Simulation summary

Formula & Symmetry & Functional & Plasma frequency [eV] & rms Fermi velocity ⟨v_F²⟩^(1/2) [×10⁵ m/s] & Bulk resistivity × electron mean free path [×10⁻¹⁶ Ω m²] & Smallest intraband plasma frequency [eV] & ω$_p$,max [eV] & ρλ product along the best axis [×10⁻¹⁶ Ω m²] \\
\hline
La$_2$Rh$_2$In & Immm, No. 71 & DFT-r2SCAN & 3.55 & 4.06 & 17.1 & 2.98 & 4.29 & 12.3 \\
Sc$_4$Co$_3$Sb$_4$ & Pm, No. 6 & DFT-r2SCAN & 1.46 & 2.25 & 61.9 & 1.15 & 1.60 & 50.8 \\
Sr$_2$Zn$_2$In & C2/c, No. 15 & DFT-r2SCAN & 2.69 & 4.19 & 30.7 & 2.47 & 2.97 & 26.9 \\
SrZn$_4$Si$_2$ & Cmmm, No. 65 & DFT-r2SCAN & 5.39 & 9.39 & 16.8 & 4.78 & 5.80 & 15.6 \\